Calculated properties

crystal & space group & theory & result \\
\hline
CaIn$_{6}$Ga & P4/mmm & r2SCAN & imaginary part of the interband dielectric function at 3 eV 6.5; imaginary part of the interband dielectric function at 5 eV 2.3 \\
Mg$_{5}$Pd$_{4}$Au & P4/mmm & r2SCAN & imaginary part of the interband dielectric function at 0.5 eV 99; imaginary part of the interband dielectric function at 0.75 eV 42; imaginary part of the interband dielectric function at 1 eV 19; imaginary part of the interband dielectric function at 1.25 eV 11; imaginary part of the interband dielectric function at 1.5 eV 7.1; imaginary part of the interband dielectric function at 2 eV 6.8 \\
TbBe$_{13}$ & Fm$\bar{3}$c & r2SCAN & imaginary part of the interband dielectric function at 3 eV 13; imaginary part of the interband dielectric function at 5 eV 11 \\
Sr$_{2}$Pd$_{6}$BP & R$\bar{3}$m & r2SCAN & imaginary part of the interband dielectric function at 3 eV 9.9; imaginary part of the interband dielectric function at 5 eV 4.7 \\
CrMn$_{2}$Ni$_{9}$ & P4/mmm & r2SCAN & imaginary part of the interband dielectric function at 0.5 eV 83; imaginary part of the interband dielectric function at 0.75 eV 61; imaginary part of the interband dielectric function at 1 eV 41; imaginary part of the interband dielectric function at 1.25 eV 35; imaginary part of the interband dielectric function at 1.5 eV 24; imaginary part of the interband dielectric function at 2 eV 33 \\
La$_{3}$In$_{3}$AlGe$_{2}$ & P$\bar{6}$2m & r2SCAN & imaginary part of the interband dielectric function at 3 eV 17; imaginary part of the interband dielectric function at 5 eV 5.7 \\
Sc$_{4}$GeTe$_{4}$ & C2/m & r2SCAN+rVV10 & imaginary part of the interband dielectric function at 3 eV 10; imaginary part of the interband dielectric function at 5 eV 6.9 \\
Ca$_{2}$IrGa$_{12}$ & P4/mmm & r2SCAN & imaginary part of the interband dielectric function at 3 eV 18; imaginary part of the interband dielectric function at 5 eV 6.3 \\
Nb$_{3}$W$_{2}$Mo$_{4}$ & P$\bar{3}$m1 & r2SCAN & imaginary part of the interband dielectric function at 0.5 eV 87; imaginary part of the interband dielectric function at 0.75 eV 46; imaginary part of the interband dielectric function at 1 eV 38; imaginary part of the interband dielectric function at 1.25 eV 35; imaginary part of the interband dielectric function at 1.5 eV 33; imaginary part of the interband dielectric function at 2 eV 26 \\
Cs$_{3}$CaIn$_{2}$Br$_{9}$ & P$\bar{3}$m1 & r2SCAN+rVV10 & imaginary part of the interband dielectric function at 3 eV 0.06; imaginary part of the interband dielectric function at 5 eV 1.6 \\
Ca2La2Zn3 & R-3m & r2SCAN & imaginary part of the interband dielectric function at 3 eV 6.2; imaginary part of the interband dielectric function at 5 eV 4.1 \\
La3Mg3Pd2Au & P-62m & r2SCAN & imaginary part of the interband dielectric function at 3 eV 8.7; imaginary part of the interband dielectric function at 5 eV 5.2 \\
RbNaTl$_{4}$ & P6/mmm & r2SCAN & imaginary part of the interband dielectric function at 3 eV 7.5; imaginary part of the interband dielectric function at 5 eV 3.8 \\
FePt$_{2}$ & Immm & r2SCAN & imaginary part of the interband dielectric function at 3 eV 16; imaginary part of the interband dielectric function at 5 eV 6.3 \\
Dy$_{2}$Ru$_{3}$Ge$_{5}$ & Ibam & r2SCAN & imaginary part of the interband dielectric function at 3 eV 15; imaginary part of the interband dielectric function at 5 eV 12 \\
YZrCo$_{4}$ & F$\bar{4}$3m & r2SCAN & imaginary part of the interband dielectric function at 3 eV 19; imaginary part of the interband dielectric function at 5 eV 6.2 \\
ScRh$_{7}$ & Fm$\bar{3}$m & r2SCAN & imaginary part of the interband dielectric function at 3 eV 13; imaginary part of the interband dielectric function at 5 eV 7.2 \\
TiNbMo$_{6}$ & Amm2 & r2SCAN & imaginary part of the interband dielectric function at 0.5 eV 89; imaginary part of the interband dielectric function at 0.75 eV 49; imaginary part of the interband dielectric function at 1 eV 42; imaginary part of the interband dielectric function at 1.25 eV 39; imaginary part of the interband dielectric function at 1.5 eV 33; imaginary part of the interband dielectric function at 2 eV 27 \\
Sr3FeGe2O9 & P-3m1 & r2SCAN+U & imaginary part of the interband dielectric function at 0.5 eV 24; imaginary part of the interband dielectric function at 0.75 eV 5.2; imaginary part of the interband dielectric function at 1 eV 6.9; imaginary part of the interband dielectric function at 1.25 eV 3.0; imaginary part of the interband dielectric function at 1.5 eV 1.7; imaginary part of the interband dielectric function at 2 eV 1.1 \\
Ag$_{2}$Au$_{3}$F$_{6}$ & R$\bar{3}$c & r2SCAN & imaginary part of the interband dielectric function at 0.5 eV 0.83; imaginary part of the interband dielectric function at 0.75 eV 4.0; imaginary part of the interband dielectric function at 1 eV 2.3; imaginary part of the interband dielectric function at 1.25 eV 0.77; imaginary part of the interband dielectric function at 1.5 eV 0.28; imaginary part of the interband dielectric function at 2 eV 0.79 \\
Ba2Zn4Ga & P21/m & r2SCAN & imaginary part of the interband dielectric function at 0.5 eV 60; imaginary part of the interband dielectric function at 0.75 eV 41; imaginary part of the interband dielectric function at 1 eV 32; imaginary part of the interband dielectric function at 1.25 eV 28; imaginary part of the interband dielectric function at 1.5 eV 23; imaginary part of the interband dielectric function at 2 eV 16 \\
MoCrMn$_{4}$ & F$\bar{4}$3m & r2SCAN & imaginary part of the interband dielectric function at 0.5 eV 71; imaginary part of the interband dielectric function at 0.75 eV 52; imaginary part of the interband dielectric function at 1 eV 43; imaginary part of the interband dielectric function at 1.25 eV 38; imaginary part of the interband dielectric function at 1.5 eV 33; imaginary part of the interband dielectric function at 2 eV 28 \\
LaPd2Au4 & I4/mmm & r2SCAN & imaginary part of the interband dielectric function at 3 eV 11; imaginary part of the interband dielectric function at 5 eV 7.2 \\
Ta$_{2}$NbRh & Ama2 & r2SCAN & imaginary part of the interband dielectric function at 0.5 eV 94; imaginary part of the interband dielectric function at 0.75 eV 73; imaginary part of the interband dielectric function at 1 eV 53; imaginary part of the interband dielectric function at 1.25 eV 48; imaginary part of the interband dielectric function at 1.5 eV 47; imaginary part of the interband dielectric function at 2 eV 37 \\
Mg3Zn8In & P3m1 & r2SCAN & imaginary part of the interband dielectric function at 0.5 eV 138; imaginary part of the interband dielectric function at 0.75 eV 134; imaginary part of the interband dielectric function at 1 eV 99; imaginary part of the interband dielectric function at 1.25 eV 65; imaginary part of the interband dielectric function at 1.5 eV 52; imaginary part of the interband dielectric function at 2 eV 32 \\
CsCl-type MgPd & Pm-3m & r2SCAN & imaginary part of the interband dielectric function at 0.5 eV 13; imaginary part of the interband dielectric function at 0.75 eV 7.4; imaginary part of the interband dielectric function at 1 eV 5.7; imaginary part of the interband dielectric function at 1.25 eV 4.8; imaginary part of the interband dielectric function at 1.5 eV 4.8; imaginary part of the interband dielectric function at 2 eV 7.3 \\
MnCo2 & Cmmm & r2SCAN & imaginary part of the interband dielectric function at 0.5 eV 47; imaginary part of the interband dielectric function at 0.75 eV 42; imaginary part of the interband dielectric function at 1 eV 39; imaginary part of the interband dielectric function at 1.25 eV 35; imaginary part of the interband dielectric function at 1.5 eV 30; imaginary part of the interband dielectric function at 2 eV 22 \\
Ca$_{2}$Pd$_{2}$Ag$_{3}$ & C2/m & r2SCAN & imaginary part of the interband dielectric function at 0.5 eV 53; imaginary part of the interband dielectric function at 0.75 eV 50; imaginary part of the interband dielectric function at 1 eV 29; imaginary part of the interband dielectric function at 1.25 eV 17; imaginary part of the interband dielectric function at 1.5 eV 13; imaginary part of the interband dielectric function at 2 eV 9.3 \\
Zr8C3N2 & C2/m & r2SCAN & imaginary part of the interband dielectric function at 0.5 eV 40; imaginary part of the interband dielectric function at 0.75 eV 32; imaginary part of the interband dielectric function at 1 eV 28; imaginary part of the interband dielectric function at 1.25 eV 23; imaginary part of the interband dielectric function at 1.5 eV 23; imaginary part of the interband dielectric function at 2 eV 17 \\
PdPtSi & Pnma & r2SCAN & imaginary part of the interband dielectric function at 0.5 eV 35; imaginary part of the interband dielectric function at 0.75 eV 26; imaginary part of the interband dielectric function at 1 eV 29; imaginary part of the interband dielectric function at 1.25 eV 32; imaginary part of the interband dielectric function at 1.5 eV 28; imaginary part of the interband dielectric function at 2 eV 22 \\
MnPdAuAl & F$\bar{4}$3m & r2SCAN & imaginary part of the interband dielectric function at 3 eV 7.6; imaginary part of the interband dielectric function at 5 eV 7.9 \\
WMoSn & I4/mmm & r2SCAN & imaginary part of the interband dielectric function at 3 eV 28; imaginary part of the interband dielectric function at 5 eV 17 \\